| crystal | case | theory | remark | log10 of the equilibrium fractional coverage by the intact molecule, ignoring reactions (250 °C) |
|---|---|---|---|---|
| a-SiO₂ with an OH site density of 4.1 sites/nm² | (cyclopentadienyl)tris(dimethylamido)hafnium adsorbed on a full inhibitor layer of (dimethylamino)trimethylsilane (bound by SiMe3(NMe2) + H* → SiC3H9* + C2H7N; 2.8 per nm²), cell footprint 1.45 nm², gas pressure set to 10 Pa | transition-state theory on ωB97M-V//r2SCAN+rVV10 | not checked against measurements; one patch of a glass that a learned potential made; the slab has a lower form; with estimated vibrations | -8.8 |